First-principles data

Compound & Symmetry & Theory & Volume [Å³/atom] \\
\hline
LaPt₂Si₂ & No. 139 & r²SCAN & 18.4 \\